Simulation summary

Calculations on rhenium on the bismuth site in trirutile-type Bi<sub>2</sub>MgO<sub>6</sub> (1 out of 8) with r2SCAN+D3(BJ) yield a substitution energy of -3.57 eV.
With DFT (PBEsol), we obtain for Al<sub>4</sub>NiPtRu<sub>2</sub> in P4mm a density of states within about 0.4 eV of the Fermi level of 0.446 states/eV per atom.
Calculations on InSbNb<sub>2</sub>O<sub>8</sub> in C2 with r2SCAN meta-GGA yield a mean electron effective mass of 1.02 electron masses.
With MACE-MPA-0 (machine-learned potential), we obtain for a neutral missing nitrogen atom (site 1 of 3) in Mo<sub>5</sub>WN<sub>3</sub> in P3m1 (36-atom simulation cell, with respect to the elemental phases) a formation energy of 1.06 eV.
With DFT (PBEsol), we obtain for an Ir<sub>3</sub>Ru(111) slab in Pm-3m (4.4 Å thick) (remark: doubtful) a density of states within about 0.2 eV of the Fermi level of 1.619 states/eV per atom.
With DFT (PBEsol), we obtain for a neutral missing boron atom in Rh<sub>5</sub>FeTi<sub>2</sub>B<sub>2</sub> in P4/mbm (supercell size: 40 atoms) a density of states within about 0.4 eV of the Fermi level of 0.717 states/eV per atom and a largest spin moment on one atom of 3.122 μB.
Calculations on a ScY<sub>2</sub>N<sub>3</sub>(010) slab in Immm (9.5 Å thick) with DFT-LDA yield an ionization potential of 3.56 eV.
With mBEEF, we obtain for AlGa<sub>4</sub>Pd in I4/mcm (remark: doubtful) a density of states within about 0.4 eV of the Fermi level of 0.252 states/eV per atom.
With DFT (PBEsol), we obtain for a CuZr<sub>4</sub>As(101) slab in P4/mcc (6.2 Å thick) a density of states within about 0.2 eV of the Fermi level of 1.272 states/eV per atom.
With HSE06 hybrid DFT, we obtain for a neutral missing sulfur atom (next to 2 Sn and 1 Zr) in ordered Hf<sub>0.5</sub>Zr<sub>0.5</sub>SnS<sub>4</sub> in C2/m (24-atom simulation cell, with respect to the elemental phases) (remark: doubtful: it includes the strain energy of another functional's geometry) a formation energy of 1.79 eV.
Calculations on Zn<sub>4</sub>AgAu<sub>2</sub> in R-3m with HSE06 hybrid DFT (remark: doubtful: it includes the strain energy of another functional's geometry) yield a formation energy of -0.18 eV per atom.
Calculations on CuLi<sub>2</sub>As in P-3m1 with HSE06 hybrid DFT yield a density of states within about 0.4 eV of the Fermi level of 0.052 states/eV per atom.
Calculations on the (110) surface of NbVRu2 in P4/mmm (4.1 Å film) with r2SCAN meta-GGA yield a work function of 4.46 eV.
Calculations on Lu<sub>3</sub>Li<sub>3</sub>Se<sub>5</sub>S in Cm with DFT (PBEsol) (remark: doubtful) yield a mean electron effective mass of 0.38 electron masses.
With DFT (PBEsol), we obtain for Pb substituting for Ag in AgNO3 in P21212 (1 in 8) a substitution energy of -0.67 eV.
Calculations on PtSnSe<sub>4</sub> in C2/m with MS2 yield a mean electron effective mass of 0.35 electron masses.